Simulation summary

Within a mean-field microkinetic model on r2SCAN+rVV10//rev-vdW-DF2 (worse than guessing on published processes), thermal ALD, Pt(CH3)2(cod) → CH3CH2I → H2, Pt on Pt(111) (doses: 10 Pa for 2 s then 100 Pa for 10 s then 100 Pa for 10 s, with 5 s purges, cod: 1,5-cyclooctadiene) (remark: this model missed its lab check; the precursor already loosens a ligand as it lands; the model has no sink for the precursor's carbon, so any that stays limits growth; no sign that the precursor is stable) is found to have a highest temperature of the ALD window (scanned from 50 to 400 °C) of 400 °C.
thermal ALD of copper films on the Cu(111) substrate by sequential exposures to [Cu(acac)2] and CH3CH2OH (doses: 10 Pa for 2 s then 100 Pa for 10 s, with 5 s purges, acac: acetylacetonate) was studied in a mean-field microkinetic model on r2SCAN+rVV10//rev-vdW-DF2 (worse than guessing on published processes) (remark: this model missed its lab check; the precursor already loosens a ligand as it lands; the model has no sink for the precursor's carbon, so any that stays limits growth; no sign that the precursor is stable; the window has gaps; near this end, a gap in growth may be false, as a full layer can jam in the model), where its highest temperature of the ALD window (scanned from 50 to 400 °C) equals 350 °C.